{"formula": "HgAg2GeS4 (112)", "sg": "I-42m", "case": "S-terminated, with Ag2HgGe beneath, from the bulk band edges", "xc": "r2SCAN", "conduction band minimum below the vacuum level [eV]": 6.21}
{"formula": "chalcopyrite Ga2SbAs (001)", "case": "terminated by half a plane of Ga, with SbAs beneath, from the bulk band edges", "xc": "r2SCAN+rVV10", "conduction band minimum below the vacuum level [eV]": 3.90}
{"formula": "SrCo(CO3)2", "sg": "P-1", "case": "(10-2) surface, ending in O over O and SrCoC2O2, from the bulk band edges", "xc": "HSE06", "conduction band minimum below the vacuum level [eV]": 1.74}
{"formula": "Bi6TeO12 (14-50)", "sg": "R-3", "case": "terminated by 2 Bi (out of Bi6TeO4), with 2 O, 2 O, Bi4TeO4 (out of Bi6TeO4) and 2 O beneath, from the bulk band edges", "xc": "HSE06", "conduction band minimum below the vacuum level [eV]": 2.04}
{"formula": "CaBiS2F", "sg": "P4/nmm", "case": "(100) surface, ending in CaBiS2F over CaBiS2F, from the bulk band edges", "xc": "r2SCAN+rVV10", "conduction band minimum below the vacuum level [eV]": 3.96}
{"formula": "hexagonal barium monoaluminate (10-10)", "sg": "P63", "case": "Ba4O4-terminated, with O beneath, from the bulk band edges", "xc": "r2SCAN", "conduction band minimum below the vacuum level [eV]": 0.33}
{"formula": "RuSbAs (011)", "sg": "Pmn21", "case": "As-terminated, with As and Ru beneath, from the bulk band edges", "xc": "HSE06", "conduction band minimum below the vacuum level [eV]": 4.63}
{"formula": "PbBiO5As (11-1)", "sg": "C2/m", "case": "Pb-terminated, with O beneath, from the bulk band edges", "xc": "r2SCAN", "conduction band minimum below the vacuum level [eV]": 2.89}